Simulation summary

With SevenNet-l3i5 (machine-learned potential), we obtain for SnSi2Ge3 (P3m1) (-1% uniaxial strain along [0001]) an atomic volume of 24 A^3/atom.